First-principles data

The (Lu_Hf + Li_i) complex in monoclinic HfO2 (q = +1, S = 1/2, approximately C1 symmetry) was studied in PBEsol on HSE06 geometries, where its net spin on all the Hf atoms equals -0.04 electrons, its net spin on all the Li atoms equals 0.00 electrons, its net spin on all the Lu atoms equals 0.01 electrons and its net spin on all the O atoms equals 1.03 electrons.